Simulation summary

Q: What does ωB97M-V//r2SCAN+rVV10 give for a full inhibitor layer of butanethiol (bound by BuSH + OH* → C4H9S* + H2O) on amorphous TiO2 with 4.1 OH per nm² (1.46 nm² cell, 2.7 molecules per nm²) (remark: r2SCAN+rVV10 missed its lab check on layers' densities and losses; one patch of a glass that a learned potential made; the full layer is unfavourable at 200 °C and 100 Pa)?
A: The mean ΔEr per molecule is 0.07 eV and the reaction energy of putting back the most weakly held molecule is 0.18 eV.

Task: estimate the rev-vdW-DF2//r2SCAN+rVV10 result for a full inhibitor layer of pyrrole (bound by pyrrole → C4H4N* + ½ H2) on bare Cu(111) (1.48 nm² cell, 4.0 molecules per nm²) (remark: r2SCAN+rVV10 missed its lab check on layers' densities and losses; the full layer is unfavourable at 200 °C and 100 Pa).
Answer: mean ΔEr per molecule -0.08 eV and reaction energy of putting back the most weakly held molecule 0.03 eV

Q: What does r2SCAN+rVV10 give for a full inhibitor layer of (dimethylamino)trimethylsilane (bound by SiMe3(NMe2) + H* → SiC3H9* + C2H7N) on Si0.5Ge0.5(100)-(2×1):H (1 H per dimer atom) (1.22 nm² surface unit cell, packing density 2.4 molecules/nm²) (remark: this method missed its lab check on layers' densities and losses; this layer may not form)?
A: The mean ΔEr per molecule is 0.03 eV and the reaction energy of putting back the most weakly held molecule is 0.21 eV.

Q: What does HSE06-D3(BJ)//r2SCAN+rVV10 give for a full inhibitor layer of (dimethylamino)trimethylsilane (bound by SiMe3(NMe2) + H* → SiC3H9* + C2H7N) on hydroxylated ZrO2(-111) in the monoclinic phase, with 4.5 bridging OH/nm² (1.33 nm² surface unit cell, packing density 3.0 molecules/nm²) (remark: r2SCAN+rVV10 missed its lab check on layers' densities and losses)?
A: The mean ΔEr per molecule is -1.23 eV and the reaction energy of putting back the most weakly held molecule is -1.10 eV.

Task: estimate the HSE06-D3(BJ)//r2SCAN+rVV10 result for a full inhibitor layer of (dimethylamino)trimethylsilane (bound by SiMe3(NMe2) + H* → SiC3H9* + C2H7N) on amorphous MoO3 slab with a surface OH density of 4.1 per nm², modeling the native oxide on molybdenum (1.46 nm² surface unit cell, packing density 2.7 molecules/nm²) (remark: r2SCAN+rVV10 missed its lab check on layers' densities and losses; one patch of a glass that a learned potential made).
Answer: mean ΔEr per molecule -0.92 eV and reaction energy of putting back the most weakly held molecule -0.60 eV

Q: What does optB88-vdW//r2SCAN+rVV10 give for a full inhibitor layer of 2,2,6,6-tetramethyl-3,5-heptanedione (enol) (bound by Hthd → C11H19O2* + ½ H2) on clean (110) surface of molybdenum (1.54 nm² surface unit cell, packing density 1.3 molecules/nm²) (remark: r2SCAN+rVV10 missed its lab check on layers' densities and losses)?
A: The mean ΔEr per molecule is -3.53 eV and the reaction energy of putting back the most weakly held molecule is -3.58 eV.

Q: What does RPBE//r2SCAN+rVV10 give for a full inhibitor layer of butyltrihydroxysilane (bound by Si(nBu)(OH)3 → SiC4H11O3* + ½ H2) on clean (0001) surface of ruthenium (1.57 nm² surface unit cell, packing density 5.1 molecules/nm²) (remark: r2SCAN+rVV10 missed its lab check on layers' densities and losses)?
A: The mean ΔEr per molecule is 0.31 eV and the reaction energy of putting back the most weakly held molecule is 1.22 eV.

Task: estimate the optB88-vdW//r2SCAN+rVV10 result for a full inhibitor layer of butyl(dimethylamino)dimethylsilane (bound by SiMe2(nBu)(NMe2) → SiC8H20N* + ½ H2) on clean TiN(100) (1.78 nm² surface unit cell, packing density 1.7 molecules/nm²) (remark: r2SCAN+rVV10 missed its lab check on layers' densities and losses; this layer may not form).
Answer: mean ΔEr per molecule -1.22 eV and reaction energy of putting back the most weakly held molecule -1.12 eV

Task: estimate the HSE06-D3(BJ)//r2SCAN+rVV10 result for a full inhibitor layer of tris(dimethylamino)(methyl)silane (bound by SiMe(NMe2)3 + H* → SiC5H15N2* + C2H7N) on OH-terminated amorphous SiO2 (4.1 OH nm⁻²) (1.45 nm² surface unit cell, packing density 1.4 molecules/nm²) (remark: r2SCAN+rVV10 missed its lab check on layers' densities and losses; one patch of a glass that a learned potential made; the slab has a lower form).
Answer: mean ΔEr per molecule -1.39 eV and reaction energy of putting back the most weakly held molecule -1.34 eV

Task: estimate the rev-vdW-DF2//r2SCAN+rVV10 result for a full inhibitor layer of bis(dimethylamino)dimethylsilane (bound by SiMe2(NMe2)2 + H* → SiC4H12N* + C2H7N) on Cu2O(100) with 5.6 bridging OH per nm² (a model of copper's native oxide) (1.43 nm² cell, 1.4 molecules per nm²) (remark: r2SCAN+rVV10 missed its lab check on layers' densities and losses).
Answer: mean ΔEr per molecule -1.11 eV and reaction energy of putting back the most weakly held molecule -1.17 eV

Q: What does rev-vdW-DF2//r2SCAN+rVV10 give for a full inhibitor layer of CF3COOH (bound by CF3COOH + NH2* → C2O2F3* + NH3) on amorphous Si3N4 with surface densities of 4.3 NH2 and 4.3 NH per nm² (1.16 nm² surface unit cell, packing density 3.4 molecules/nm²) (remark: r2SCAN+rVV10 missed its lab check on layers' densities and losses; one patch of a glass that a learned potential made; the slab has a lower form)?
A: The mean ΔEr per molecule is -0.56 eV and the reaction energy of putting back the most weakly held molecule is -0.30 eV.

Task: estimate the RPBE//r2SCAN+rVV10 result for a full inhibitor layer of butyl(dimethylamino)dimethylsilane (bound by SiMe2(nBu)(NMe2) → SiC8H20N* + ½ H2) on clean (110) surface of tungsten (1.48 nm² surface unit cell, packing density 2.0 molecules/nm²) (remark: r2SCAN+rVV10 missed its lab check on layers' densities and losses).
Answer: mean ΔEr per molecule 1.11 eV and reaction energy of putting back the most weakly held molecule 1.75 eV

Task: estimate the ωB97M-V//r2SCAN+rVV10 result for a full inhibitor layer of hexamethyldisilazane (bound by SiMe3(NHSiMe3) + H* → SiC3H9* + SiC3H11N) on OH-terminated amorphous HfO2 (6.7 OH nm⁻²) (1.19 nm² surface unit cell, packing density 2.5 molecules/nm²) (remark: r2SCAN+rVV10 missed its lab check on layers' densities and losses; one patch of a glass that a learned potential made; this layer may not form).
Answer: mean ΔEr per molecule -0.77 eV and reaction energy of putting back the most weakly held molecule -0.62 eV

Q: What does optB88-vdW//r2SCAN+rVV10 give for a full inhibitor layer of butylphosphonic acid (bound by BuPO3H2 + OH* → PC4H10O3* + H2O) on OH-terminated amorphous Al2O3 (7.2 OH nm⁻²) (1.11 nm² surface unit cell, packing density 5.4 molecules/nm²) (remark: r2SCAN+rVV10 missed its lab check on layers' densities and losses; one patch of a glass that a learned potential made; the slab has a lower form)?
A: The mean ΔEr per molecule is -1.30 eV and the reaction energy of putting back the most weakly held molecule is -1.25 eV.

Q: What does r2SCAN+rVV10 give for a full inhibitor layer of 3-hexyne (bound by hexyne → C6H9* + ½ H2) on clean (111) surface of platinum (1.67 nm² surface unit cell, packing density 3.0 molecules/nm²) (remark: this method missed its lab check on layers' densities and losses)?
A: The mean ΔEr per molecule is -2.34 eV and the reaction energy of putting back the most weakly held molecule is -1.35 eV.

Q: What does RPBE//r2SCAN+rVV10 give for a full inhibitor layer of aniline (bound by aniline + OH* → C6H6N* + H2O) on model Ru native oxide: disordered RuO2 overlayer on Ru(0001), 3.8 OH per nm² (1.57 nm² surface unit cell, packing density 3.8 molecules/nm²) (remark: r2SCAN+rVV10 missed its lab check on layers' densities and losses; its electronic state is in doubt; one patch of a glass that a learned potential made; sensitive to the site)?
A: The mean ΔEr per molecule is 0.27 eV.

Task: estimate the optB88-vdW//r2SCAN+rVV10 result for a full inhibitor layer of (dimethylamino)trimethylsilane (bound by SiMe3(NMe2) → SiC3H9* + C2H6N*) on bare C54-TiSi2(001) (1.57 nm² cell, 1.3 molecules per nm²) (remark: r2SCAN+rVV10 missed its lab check on layers' densities and losses; its electronic state is in doubt; the slab has a lower form).
Answer: mean ΔEr per molecule -1.33 eV and reaction energy of putting back the most weakly held molecule -1.41 eV

Q: What does rev-vdW-DF2//r2SCAN+rVV10 give for a full inhibitor layer of (dimethylamino)trimethylsilane (bound by SiMe3(NMe2) + H* → SiC3H9* + C2H7N) on wurtzite-structure (B4) CoO(0001) with 5.7 bridging OH per nm², standing in for the native oxide of cobalt (1.40 nm² surface unit cell, packing density 2.8 molecules/nm²) (remark: r2SCAN+rVV10 missed its lab check on layers' densities and losses; this layer may not form; this method nearly closes the oxide's gap)?
A: The mean ΔEr per molecule is -0.85 eV and the reaction energy of putting back the most weakly held molecule is -1.05 eV.

Q: What does r2SCAN+rVV10 give for a full inhibitor layer of aniline (bound by aniline → C6H6N* + H*, opening a bond of the surface) on Si(100) (2×1) reconstructed surface with every dimer atom capped by one H (1.18 nm² surface unit cell, packing density 3.4 molecules/nm²) (remark: this method missed its lab check on layers' densities and losses; this layer may not form)?
A: The mean ΔEr per molecule is -0.61 eV and the reaction energy of putting back the most weakly held molecule is -0.51 eV.